Computed values

Ir [#225], self-supporting film (orientation (100), thickness 3.08 nm), thickness 16 ML, temperature 300 K, current direction [011] by RPBE on rescaled r2SCAN geometries (remark: not checked against measurements) → ballistic electrical conductance per unit width with a rigid -0.2 eV shift of the Fermi level 63.8 G₀/nm, ballistic electrical conductance per unit width with a rigid -0.1 eV shift of the Fermi level 64.9 G₀/nm, ballistic electrical conductance per unit width with a rigid +0.1 eV shift of the Fermi level 68.3 G₀/nm, ballistic electrical conductance per unit width with a rigid +0.2 eV shift of the Fermi level 67.1 G₀/nm